DFT results

Crystal & Space group & System & Method & Calculated band gap [eV] \\
\hline
Li₂GaAlO₄ & P-3m1 & - & DFT (PBEsol) & 3.14 \\
LaScMn₂O₆ & P-3m1 & - & PW91 & 0.00 \\
Sc₂Ge₂Te₅ & P-3m1 & - & WC & 0.66 \\
In₂AuSb₃ & P-3m1 & at the lattice parameters of In₂GaSb₃ & SCAN & 0.00 \\